First-principles data

## monoclinic TiBr2 (titanium(II) bromide) (space group C2/m)
CHGNet 0.3.0+D3(BJ) (machine-learned potential) results
mean atomic volume: 23 Å³/atom

## tetragonal Al8CuPt2Rh (space group P422), substitutional palladium impurity at the platinum site (PdPt) (next to 8 Al and 2 Cu), substitution level 1/4
BEEF-vdW results
density of states within about 0.4 eV of the Fermi energy: 0.414 states/eV per atom

## tetragonal Zn2Pt2Ba (100) (space group I4/mmm), slab thickness = 8.6 Å
HSE12s results
density of states within about 0.2 eV of the Fermi energy: 0.359 states/eV per atom

## monoclinic SnBePSb (space group Cc)
SCAN+rVV10 results
calculated band gap: 0.2 eV

## rhombohedral Al2Mo3W3 (10-10) (space group R32), slab thickness = 8.1 Å
LDA results
density of states within about 0.2 eV of the Fermi energy: 0.901 states/eV per atom

## orthorhombic SiSn (010) (space group Pnnm), hydrogen-terminated film, 12.7 Å thick
r2SCAN results
surface formation energy with respect to the bulk and H2 molecules: 0.298 J/m2

## Pd6CuAl2 (space group Fmmm), (001) surface, 12.1 Å film
PBEsol results
WF: 4.8 eV

## hexagonal GaHf4AsN2 (space group P-6m2), neutral gallium-on-hafnium antisite (GaHf) (site 2 of 2), supercell size: 32 atoms
PBEsol results
density of states within about 0.4 eV of the Fermi energy: 0.334 states/eV per atom